Simulation summary

With DFT (PBEsol), we obtain for PbO$_{2}$ (Pnnm) (at 4.5 GPa) a maximum distance from Pb to its first-shell neighbors of 2.169 Å and a ΔV/V of -3.998 %.

With HSE06+BSE, we obtain for LaTaO$_{4}$ (I4$_{1}$/a) (+1.2% biaxial strain in the (001) plane) (remark: doubtful) a binding energy E$_{b}$ of the lowest-energy direct exciton of 0.848 eV, an energy of the lowest optically active exciton of 5.749 eV and a BSE refractive index at 589 nm of 2.102.